## m-ZrO2, Cl atom occupying an O lattice site, charge +2, spin 1/2, on the O site with 3 Zr at a mean 2.09 Å, about C1 symmetry, nucleus: Zr with 7 O at 2.06 to 2.30 Å and 1 Cl at 2.95 Å, 2.19 Å from the atom with the most spin
HSE06 results
remark: this charge is never the stable one; the isotropic part is numerically unsure by about 3 MHz; the isotropic part lacks core polarization
isotropic ⁹¹Zr hyperfine coupling a: 7.45 MHz